Computed values

## Cu$_{2}$AlBS$_{4}$ (space group I$\bar{4}$, No. 82), S vacancy (VS)
r2SCAN, against HSE06's band edges results
donor ionisation energy (E$_{C}$ − E$_{D}$): 2.30 eV
acceptor ionisation energy (E$_{A}$ − E$_{V}$): 2.25 eV
min(E$_{T}$ − E$_{V}$, E$_{C}$ − E$_{T}$) for the deepest defect level: 0.76 eV